Calculations on SnV2WS8 (P2/m) with rVV10 yield an average of the 6 shortest interatomic distances from the W site of 2.462 Å.